Computed values

compound; symmetry; theory; result
AcI3(001); P21/m, monoclinic; r2SCAN+rVV10; VBM depth below vacuum 6.61 eV
Mg3O4V; Pm-3m, cubic; r2SCAN+U; average volume per atom 9.6 Å3/atom